First-principles data

K2PbPuTe4 [P2/m]
functional: r2SCAN+rVV10
number of 5f electrons per plutonium atom in filled states: 5.2
Pu 5f-band center vs. VBM (occupied states): -1.32 eV
number of 5s electrons per tellurium atom in filled states: 1.7
Te 5s-band center vs. VBM (occupied states): -10.08 eV
number of 5p electrons per tellurium atom in filled states: 4.6
Te 5p-band center vs. VBM (occupied states): -1.51 eV

ferroelectric RbH2AsO4
functional: r2SCAN
number of 4p electrons per arsenic atom in filled states: 1.2
As 4p-band center vs. VBM (occupied states): -4.20 eV
number of 2p electrons per oxygen atom in filled states: 5.0
O 2p-band center vs. VBM (occupied states): -2.04 eV

CuAu4 [I4/mmm, #139]
functional: r2SCAN
reflectance at 450 nm: 47 %
reflectance at 550 nm: 59 %
reflectance at 633 nm: 76 %
reflectance at 650 nm: 80 %

Ca3PdPt8 [R3m]
functional: r2SCAN
Re(ε) at 633 nm: -9.0
imaginary part of the dielectric function at 633 nm: 22

KLaMgBr6 [P-31c]
functional: r2SCAN+rVV10
magnitude of the La quadrupole coupling constant: 19.4 MHz
highest-frequency La NQR line: 4.15 MHz
principal component of the electric field gradient at the magnesium site: -0.129 ×10²¹ V/m²
asymmetry parameter of the electric field gradient at Mg: 0.00
magnitude of the Mg quadrupole coupling constant: 0.620 MHz
highest-frequency Mg NQR line: 0.186 MHz

Zr2TiNi4P4 [Pm]
functional: r2SCAN
fraction of incident sunlight absorbed by an opaque specimen: 48 %
luminous transmittance T_lum for a 10 nm thin film: 23 %
bandwidth of hyperbolic dispersion: 0.00 eV
average interband contribution to Im(ε) in the 800–2500 nm range: 31

Y3Rh9Sn3B2 [P-62m, #189]
functional: r2SCAN
principal component of the electric field gradient at the yttrium site: 5.28 ×10²¹ V/m²
asymmetry parameter of the electric field gradient at Y: 0.37
principal component of the electric field gradient at the tin site: 8.43 ×10²¹ V/m²
asymmetry parameter of the electric field gradient at Sn: 0.49
principal component of the electric field gradient at the boron site: -0.54 ×10²¹ V/m²
asymmetry parameter of the electric field gradient at B: 0.00

Ti3Nb [P6_3/mmc, #194]
functional: r2SCAN
volume-normalized absorption cross section of a small nanosphere in water (400–700 nm): 12 μm²/μm³
volume-normalized absorption cross section of a small nanosphere in water (700–1350 nm): 3.4 μm²/μm³

La2MnNi3Sb4 [P-4m2, #115]
functional: r2SCAN
magnitude of the Mn quadrupole coupling constant: 7.61 MHz
highest-frequency Mn NQR line: 2.28 MHz

C16H8F3NS3 [P-1]
functional: r2SCAN+rVV10 shifted to the HSE06 gap
index of refraction at 28° to the a-axis for a wavelength of 589 nm: 1.65
refractive index at 589 nm in a direction 9° from the b axis: 2.17
refractive index at 36° from [001] at a wavelength of 589 nm: 2.34

HfCrFeAl [F-43m, #216]
functional: r2SCAN
stiffness matrix element C11: 238 GPa
stiffness matrix element C12: 78.1 GPa
stiffness matrix element C44: 117 GPa

Rb3LiPu2O9 [P-3m1]
functional: HSE06
computed bandgap: 2.70 eV

BiCu3Se4 [Pmn2_1, #31]
functional: r2SCAN
DOS at E_F: 0.76 per eV per atom

Ta2Rh9Zn [P4/mmm]
functional: r2SCAN
(ρλ)_max (worst transport axis): 15.7 ×10⁻¹⁶ Ω m²

CrVO4 [C2/m]
functional: HSE06
computed minimum direct band gap: 2.61 eV

MnRh4Zn2Ge [P4/mmm]
functional: r2SCAN
N_3d(E_F) of Mn in states/(eV·Mn atom): 0.37
N_4d(E_F) of Rh in states/(eV·Rh atom): 0.63
N_3d(E_F) of Zn in states/(eV·Zn atom): 0.012
N_4s(E_F) of Ge in states/(eV·Ge atom): 0.034
N_4p(E_F) of Ge in states/(eV·Ge atom): 0.14

CuNpO4 [P2_1/c, #14]
functional: r2SCAN
shear modulus: 47.3 GPa
Young modulus: 125 GPa
transverse contraction ratio: 0.32
ρ: 7.85 g/cm^3
B: 117 GPa
universal anisotropic index: 2.7

Y2Co3NiP4 [P-4m2]
functional: r2SCAN
N_4d(E_F) of Y in states/(eV·Y atom): 0.33
N_3d(E_F) of Co in states/(eV·Co atom): 0.42
N_3d(E_F) of Ni in states/(eV·Ni atom): 0.28
N_3p(E_F) of P in states/(eV·P atom): 0.18

Mo2O3(PO4)2 [P2_1/m, #11]
functional: r2SCAN
number of 4d electrons per molybdenum atom in filled states: 3.3
Mo 4d-band center vs. VBM (occupied states): -4.46 eV
number of 3p electrons per phosphorus atom in filled states: 1.0
P 3p-band center vs. VBM (occupied states): -5.16 eV
number of 2p electrons per oxygen atom in filled states: 4.8
O 2p-band center vs. VBM (occupied states): -2.83 eV

C21H16OS [P-1, #2]
functional: r2SCAN+rVV10
m_h* (6° from a): 2.3 m0
hole mass m_h at 18° off the b-axis: 11 m0

Mg3CrN4 [Pmn2_1, #31]
functional: r2SCAN
mean Bader effective charge Q_B of Mg: 1.70 e
mean Bader effective charge Q_B of Cr: 1.87 e
mean Bader effective charge Q_B of N: -1.75 e

La2NiPdZn4 [Amm2]
functional: r2SCAN
average volume per atom: 19.3 Å³/atom

Sc5Ni4Ir [P4/mmm]
functional: r2SCAN
number of 3d electrons per scandium atom in filled states: 1.9
barycentre of the filled part of the Sc 3d band referenced to the Fermi energy: -2.36 eV
number of 3d electrons per nickel atom in filled states: 8.9
barycentre of the filled part of the Ni 3d band referenced to the Fermi energy: -2.10 eV
number of 5d electrons per iridium atom in filled states: 8.1
barycentre of the filled part of the Ir 5d band referenced to the Fermi energy: -3.14 eV

NiCu5Al2 [Pbam]
functional: r2SCAN
L*: 80
redness (a*): 7
color parameter b*: 9
chroma in the CIE L*a*b* colour space: 11

Ba8MgIn2 [Immm, #71]
functional: r2SCAN
DOS at E_F: 0.63 per eV per atom

Sc3Cu4Si4 [Immm, #71]
functional: r2SCAN
stiffness matrix element C44: 85.4 GPa
stiffness matrix element C55: 82.4 GPa
stiffness matrix element C66: 108 GPa

KRaUO4 [I4mm, #107]
functional: r2SCAN+U
energy above the convex hull: 0.0 meV per atom
ρ: 7.13 g/cm^3

RbYIn2Cl6 [R3, #146]
functional: r2SCAN+rVV10
energy above the convex hull: 57 meV per atom
E_coh per atom: 3.76 eV/atom
ρ: 3.25 g/cm^3

Rh17Ge22 [I-42d, #122]
functional: r2SCAN
number of 4d electrons per rhodium atom in filled states: 8.4
barycentre of the filled part of the Rh 4d band referenced to the Fermi energy: -3.54 eV
number of 4s electrons per germanium atom in filled states: 1.5
barycentre of the filled part of the Ge 4s band referenced to the Fermi energy: -9.25 eV
number of 4p electrons per germanium atom in filled states: 2.5
barycentre of the filled part of the Ge 4p band referenced to the Fermi energy: -4.15 eV

SrPd3Ge2 [Imma]
functional: r2SCAN
DOS at E_F: 0.41 per eV per atom

La3Mg3Ir2Pd [P-62m]
functional: r2SCAN
mean Bader basin volume V_Bader of La: 22.9 Å³
mean Bader basin volume V_Bader of Mg: 8.2 Å³
mean Bader basin volume V_Bader of Ir: 35.6 Å³
mean Bader basin volume V_Bader of Pd: 41.4 Å³

HfTi2IrAu2Al3 [Amm2, #38]
functional: r2SCAN
stiffness matrix element C44: 50.5 GPa
stiffness matrix element C55: 101 GPa
stiffness matrix element C66: 90.9 GPa